compound & space group & case & functional & remark & result \\
\hline
clean Cu(111) & - & W atom (in C4O4W; bonded to 4 C, and to 4 Cu of the surface) of the adsorbed product of the step W(CO)5* → W(CO)4* + CO* (earlier: W(CO)6 dissociates at its bond to CO), coverage 1.14 per nm² & r2SCAN ΔSCF on r2SCAN+rVV10 geometries & its lab check passed, but had no case like this; its calibration, in a metal, may not carry over; the product may have lower forms; less sure for a transition metal in a compound & core-level W 4f7/2 binding energy (from the Fermi level, calibrated to one measured line) 30.78 eV \\
gaseous As(NHMe)3 & - & name: tris(methylamino)arsine & binary-encounter-Bethe (BEB) theory on G0W0 levels//ωB97X-D3(BJ) & not checked against measurements & electron-impact ionization rate coefficient (Maxwellian electrons, kT = 2 eV) 8.3e-16 m³/s; electron-impact ionization rate coefficient (Maxwellian electrons, kT = 3 eV) 5.6e-15 m³/s; electron-impact ionization rate coefficient (Maxwellian electrons, kT = 5 eV) 3.2e-14 m³/s; electron-impact ionization rate coefficient (Maxwellian electrons, kT = 10 eV) 1.6e-13 m³/s \\
bixbyite In2O3 & Ia-3 & N on O's site next to Zn on In's site, charge +1, spin 1/2, on the In site with 6 O at a mean 2.19 Å, about C1 symmetry & r2SCAN on HSE06 geometries & - & net spin on all the In atoms 0.00 electrons; net spin on all the N atoms 0.66 electrons; net spin on all the O atoms 0.32 electrons; net spin on all the Zn atoms 0.02 electrons \\
bilayer with SnS2 below and SnSSe above, AbC CaB stacking, SnSSe layered Se-Sn-S from the bottom & - & sites lettered from the bottom, anions in capitals, strained to a common lattice & LDA & not checked against measurements & energy relative to AbC AbC stacking 83.87 meV per unit cell; interlayer spacing between the facing atomic planes 3.654 Å; electrostatic potential step (vacuum above minus below) -310.3 mV \\
non-crystalline In–Ga–Zn oxide with [In]:[Ga]:[Zn] = 1:2:1 & - & O atom (bonded to 1 In and 2 Ga; 3.81 Å from the defect) at interstitial H (charge -1; as a hydroxyl; nearest metals In at 2.7 Å, In at 2.9 Å, Ga at 3.1 Å, Ga at 3.2 Å and In at 3.2 Å) & HSE06 on r2SCAN geometries & such values missed their lab check; a learned potential made the glass; metals trap two of the electrons, and in HSE06 such forms are almost never as stable as charge +1; includes a lasting rearrangement of the glass & quadrupole coupling C_Q of ¹⁷O 4.83 MHz \\
Ru(CO)4 on O-precovered Ru(0001) (5.0 O/nm²) & - & 1.59 nm² cell & RPBE//rev-vdW-DF2 & the same calculation in rev-vdW-DF2 missed its lab check on clean surfaces; a ligand is bound by another atom than usual; an adsorbed state may be short-lived; it may split as it lands; the clean surface's cell may differ in width & change in adsorption energy from the clean surface (positive if weaker) 0.55 eV \\
CHCHCH* dissociation into C2H2* and CH* on the Co/Si-terminated CoSi2(110) surface & - & - & r2SCAN+rVV10//rev-vdW-DF2 & the same calculation in rev-vdW-DF2 missed its lab check; the barrier may be too low, as DFT didn't follow the whole path; a much lower path may exist & activation barrier from the adsorbed reactant 2.32 eV \\
the gas-phase protolysis Zr(CH3O)Cl3 + CH3OH → Zr(CH3O)2Cl2 + HCl & - & - & transition-state theory with Eckart tunneling on PBE0-D3(BJ)//ωB97X-D3(BJ) & the same calculation in ωB97M-V missed its lab check on rates & log10 of the rate constant in cm³ molecule⁻¹ s⁻¹ (100 °C, high-pressure limit) -15.1; log10 of the rate constant in cm³ molecule⁻¹ s⁻¹ (200 °C, high-pressure limit) -14.9; log10 of the rate constant in cm³ molecule⁻¹ s⁻¹ (300 °C, high-pressure limit) -14.7; log10 of the rate constant in cm³ molecule⁻¹ s⁻¹ (400 °C, high-pressure limit) -14.5 \\
alpha-Al2O3 & R-3c & zinc-zinc pair (Zn_Al–Zn_Al), charge +1, spin 3/2, about C1 symmetry, nucleus: Zn with 6 O at 1.92 to 2.08 Å, part of the defect, 1.99 Å from the atom with the most spin & PBEsol on HSE06 geometries & the ground state is unsure; the isotropic part lacks core polarization & isotropic ⁶⁷Zn hyperfine coupling a -15.5 MHz; axial ⁶⁷Zn hyperfine coupling b (A∥ = a + 2b) -2.93 MHz \\
amorphous oxide of In and Zn in the atomic ratio 1:5 & - & O atom (bonded to 1 In and 2 Zn; 2.89 Å from the defect) at interstitial H (charge -1; as H on metal; nearest metals Zn at 1.7 Å, Zn at 1.8 Å, Zn at 2.2 Å, Zn at 2.7 Å and Zn at 2.7 Å) & LAK on r2SCAN geometries & such values missed their lab check; a learned potential made the glass; usually not the lowest form at this charge & quadrupole coupling C_Q of ¹⁷O 4.25 MHz \\
otherwise H-covered 4H-SiC(11-20) & - & reaction SiH2(g) + CH3* → CH2(SiH3)* (insertion in a surface bond) at a surface Si atom, a neighbouring C bears H, 1.07 nm² cell & transition-state theory on rev-vdW-DF2//r2SCAN+rVV10 & not checked against measurements & log10 of the rate of crossing the barrier in s⁻¹ (from the gas at 1 Torr, per free site, 1100 °C) 1.9; log10 of the rate of crossing the barrier in s⁻¹ (from the gas at 1 Torr, per free site, 1350 °C) 2.2; log10 of the rate of crossing the barrier in s⁻¹ (from the gas at 1 Torr, per free site, 1600 °C) 2.4; log10 of the rate constant of crossing the barrier in s⁻¹ (from the adsorbed state, 1100 °C) 10.3 \\
CCHCHCC on η2-CuAl(001) with mixed Al/Cu termination (cell axes ordered b < c < a) & - & - & rev-vdW-DF2 & - & shortest bond from adsorbate C to surface Al 1.97 Å; shortest bond from adsorbate C to surface Cu 2.18 Å; longest C-C bond length within the adsorbate 1.45 Å; longest C-H bond length within the adsorbate 1.10 Å \\
adsorbed Al monomer on the clean (0001) surface of beta-Si3N4 & - & - & transition-state theory on r2SCAN+rVV10 & this method missed its lab check on barriers; the search for paths was incomplete; a saddle lies slightly off the traced path; it lies within the top layers, so is no ordinary adatom; the program warned about an electronic state; the surface is metastable, as it has a lower form & rate per path of hopping in the easiest direction (25 °C) 5.5e-15 s⁻¹; rate per path of hopping in the easiest direction (100 °C) 1.7e-09 s⁻¹; rate per path of hopping in the easiest direction (250 °C) 0.0030 s⁻¹; rate per path of hopping in the easiest direction (400 °C) 8.7 s⁻¹ \\
regular O atom near the interface of amorphous Al2O3 on SnO(001) & - & 6.1 Å into the amorphous Al2O3 from interface 2, total charge +1, reaction: O-H → H on another O, sought towards the channel's middle & HSE06+D3(BJ) & one path at one site in one model; not checked against measurements & forward barrier 0.21 eV; reverse barrier 0.93 eV; reaction energy (final less initial state) -0.72 eV \\
aqueous species Ru(C6H5O7)(H2O)3⁻ & - & octahedral, singlet, ligand bound by 1 alcohol OH and 2 carboxyl O, protonated at coordinated alcohol O; ligand, in any protonation state: citrate & ωB97M-V/SMD//B3LYP-D4 with no outer waters & - & HOMO energy -7.592 eV; LUMO energy (may be a diffuse state) 0.649 eV; continuum solvation energy -460.8 kJ/mol; dipole moment (about the center of mass) 25.60 D \\
AlN & - & vacancy-scandium pair (V_N–Sc_Al), charge +2, spin 1/2, about Cs symmetry, nucleus: Al with 4 N at 1.86 to 1.91 Å, 6.17 Å from the atom with the most spin, mean of 2 alike & r2SCAN on HSE06 geometries & - & quadrupole coupling eQVzz/h of ²⁷Al -3.44 MHz; net spin on the atom (in its Voronoi cell) 0.003 electrons \\
hydroxylated monoclinic HfO2(-111), with 2.3 terminal OH and 2.3 bridging OH per nm² & - & band of the O-H stretch of hydrogen-bonded OH bonded to two Hf (the lower in wavenumber of 2 such; one mode per cell) at the reacting site after the step O-H* + O-Hf(OH)3* → (O)2Hf(OH)2* + H2O (earlier: HfCl4 binds at O-H and loses Cl as HCl, then H2O replaces the grafted group's Cl with OH, releasing HCl (three times)), 1.3 nm² cell & rev-vdW-DF2 & not checked against measurements; the product may have lower forms & infrared intensity (per cell, field normal to the surface) 27 km/mol \\
(10-14)-oriented MnCl2 surface & - & reaction Mn* + 2 Cl* + CH3COOH(g) → Mn vacancy + MnCl(CH3COO)(g) + HCl(g) at a top Mn atom (originally bonded to 5 Cl), 1.58 nm² cell & ωB97M-V//r2SCAN+rVV10 & r2SCAN+rVV10 missed its lab check on which materials etch & overall reaction energy per atom removed 3.21 eV \\
amorphous oxide of In and Ga in the atomic ratio 3:1 & - & O atom (of those within 4 Å) whose 1s level changes most at an O vacancy holding two H (charge 0) & HSE06 on r2SCAN geometries & such values missed their lab check; a learned potential made the glass & size of the quadrupole coupling C_Q of ¹⁷O (mean over 8 sites) 3.66 MHz; size of the quadrupole coupling C_Q of ¹⁷O (lowest of 8 sites) 1.87 MHz; size of the quadrupole coupling C_Q of ¹⁷O (highest of 8 sites) 5.92 MHz; scatter (1σ) of the size of the quadrupole coupling C_Q of ¹⁷O (over 8 sites) 1.80 MHz \\
non-crystalline In–Ga–Zn oxide with [In]:[Ga]:[Zn] = 1:3:6 & - & O atom (of a hydroxyl; neighbours Zn at 1.96 Å (which has 4 O), In at 2.03 Å (4 O); H at 0.993 Å; 0.99 Å from the defect) at interstitial H (charge +1; as a hydroxyl; nearest metals Zn at 2.5 Å, Ga at 2.7 Å, In at 2.8 Å, Zn at 3.0 Å and Zn at 3.1 Å) & r2SCAN ΔSCF & a learned potential made the glass; without the cell's charged background, about 0.2 eV higher per unit of positive charge & core-level O 1s binding-energy shift (relative to its element's mean in the defect-free film) 0.88 eV \\
clean GaAs(110) surface under −3.0% in-plane strain & - & reaction PH3(g) → PH2* + H* (dissociative adsorption; PH2 goes to the Ga atom and H to the As atom) at two bonded surface atoms (bare Ga and bare As), 1.27 nm² cell & HSE06-D3(BJ)//r2SCAN+rVV10 & r2SCAN+rVV10 missed its lab check on barriers & activation barrier (from the adsorbed state) 1.53 eV; transition-state energy (relative to the separated reactants) 0.59 eV; reverse barrier 1.21 eV \\
forward step from cyclo[CCHCH2CHCHCHCHCH]* to cyclo[CCCH2CHCHCHCHCH]* + H* on the Al/Cu-terminated (101) surface of θ-CuAl2 & - & - & RPBE//rev-vdW-DF2 & - & activation barrier from the adsorbed reactant 1.03 eV \\
reaction Ti(CH3CH(CH3)O)2N* → Ti(CH3CH(CH3)O)N* + CH3CH(CH3)O* on N/Ti-terminated TiN(100) & - & - & optB88-vdW//rev-vdW-DF2 & the same calculation in rev-vdW-DF2 missed its lab check & activation barrier from the adsorbed reactant 1.75 eV \\
amorphous oxide of Ga and Zn in the atomic ratio 1:2 & - & O atom (neighbours Ga at 1.77 Å (which has 3 O), Zn at 1.98 Å (4 O), Zn at 2.04 Å (4 O); 3.35 Å from the defect) at an O vacancy (charge +2; the missing O was bonded to 1 Ga and 2 Zn; nearest metals Zn at 1.7 Å, Ga at 2.6 Å, Zn at 3.1 Å, Zn at 3.2 Å and Ga at 3.3 Å) & HSE06 ΔSCF on r2SCAN geometries & not checked against measurements; a learned potential made the glass; without the cell's charged background, about 0.2 eV higher per unit of positive charge & core-level O 1s binding-energy shift (relative to its element's mean in the defect-free film) 0.62 eV \\
ZnTe & F-43m & in tension along [110], other stresses relaxed & r2SCAN & - & Young's modulus (at small strain) 68 GPa \\
gaseous LaH(NMe2)2⁺ & - & doublet, cation of: bis(dimethylamido)hydridolanthanum & ωB97X-D3(BJ) & - & Hirshfeld charge on the La atom 1.00 e; Hirshfeld charge on the lone H on the central La -0.26 e; least positive Hirshfeld charge on one dimethylamido ligand -0.09 e; most positive Hirshfeld charge on one dimethylamido ligand 0.34 e; Hirshfeld spin population on the La atom -0.01; Hirshfeld spin population on the lone H on the central La 0.00 \\
h-BN & P63/mmc & Si on B's site next to Si on B's site, at the measured lattice, charge +1, spin 1/2, about C1 symmetry, nucleus: N with 3 B at 1.45 Å, 3.07 Å from the atom with the most spin & r2SCAN on HSE06 geometries & - & quadrupole coupling eQVzz/h of ¹⁴N 0.01 MHz; net spin on the atom (in its Voronoi cell) 0.070 electrons \\
the reaction AlH(CH3)2* → AlH(CH3)* + CH3* on Al-terminated RuAl(100) precovered with 5.6 Cl per nm² & - & 1.07 nm² cell & rev-vdW-DF2 & this method missed its lab check on clean surfaces' barriers; the barrier may be too high, as the path starts above the reactants' lowest state; the search may have missed a lower arrangement of the layer; no saddle was found on the path & energy of the proposed path's top above the adsorbed reactant 0.81 eV; energy of the proposed path's top above the separately adsorbed products 0.71 eV; energy of the proposed path's top relative to the gas-phase reactant -1.52 eV; energy of the proposed path's top less that on the clean surface, both relative to the gas -0.20 eV \\
a-SiO2 (1.4 free OH nm⁻²) & - & etch step (*O)3SiF + HF(g) + H2O(g) → (*O)2SiF2 + *OH + H2O(g) (HF breaking the Si-O back bond, with H2O as the proton's relay), at the Si that starts bonded to F at 1.58, O at 1.63, O at 1.63 and O at 1.65 Å, whose 1.65 Å bond breaks, 1.45 nm² cell & HSE06-D3(BJ)//r2SCAN+rVV10 with a ωB97M-V cluster correction & r2SCAN+rVV10 missed its lab check on barriers; a barrierless path may exist; a lower path may exist; one patch of a glass that a learned potential made; one site of one small amorphous model; other bonds change too; the saddle covers only part of the step; the surface is metastable, as it has a lower form & activation barrier (from the adsorbed state) 1.03 eV; transition-state energy (relative to the separated reactants) 0.04 eV; reverse barrier (from the adsorbed products) 2.56 eV \\
unpassivated (100) surface of silicon with p(2×2)-ordered asymmetric dimers & - & etch step CF3I(g) → CF3 (on 1 Si) + I (on 1 Si) (CF3I breaking its C-I bond), 1.18 nm² cell & r2SCAN+rVV10 & its k-points omit Γ, so the gap may be too wide & highest occupied level of the slab (before the step, relative to vacuum) -5.35 eV; lowest unoccupied level of the slab (before the step, relative to vacuum) -4.91 eV \\
sinoite (Si2N2O) & - & manganese substitutional on silicon (Mn_Si), charge +1, spin 1, about C1 symmetry, nucleus: Si with 1 O at 1.61 Å and 3 N at 1.71 to 1.76 Å, 3.0 Å from the atom with the most spin, mean of 2 alike & DD-PBE0 on HSE06 geometries & the isotropic part lacks core polarization & isotropic ²⁹Si hyperfine coupling a -7.05 MHz; axial ²⁹Si hyperfine coupling b (A∥ = a + 2b) -1.03 MHz \\
non-crystalline In–Ga–Zn oxide with [In]:[Ga]:[Zn] = 1:1:2 & - & Zn atom (neighbours O at 1.94, 1.96 and 1.98 Å; nearest metal Zn at 2.64 Å; 1.86 Å from the defect) with the most spin in its sphere at an O vacancy with one H 2.1 Å away (charge 0; as H on metal; the missing O was bonded to 1 In, 1 Ga and 2 Zn; the metals nearest to the vacant site are Zn at 1.6 Å, Zn at 1.9 Å, In at 2.2 Å, Ga at 3.0 Å and Ga at 3.5 Å) & HSE06 on r2SCAN geometries & not checked against measurements; a learned potential made the glass; it may ionize in a larger cell; the isotropic part lacks core polarization; this form is never the stable one in HSE06 & isotropic ⁶⁷Zn hyperfine coupling 261 MHz; principal ⁶⁷Zn hyperfine value (smallest in size) 250 MHz; principal ⁶⁷Zn hyperfine value (middle in size) 251 MHz; principal ⁶⁷Zn hyperfine value (largest in size) 283 MHz \\